At the DFT (PBEsol) level, Ca4BiSe2I (I4/mmm, no. 139) (lattice parameters set to Ca4BiTe2I values) shows a lowest optical-branch frequency at the BZ center (negative for an imaginary mode) of 31.24 1/cm.
At the DFT (PBEsol) level, gamma-TiCu (P4/nmm, no. 129) shows a lowest optical-branch frequency at the BZ center (negative for an imaginary mode) of 183.5 1/cm.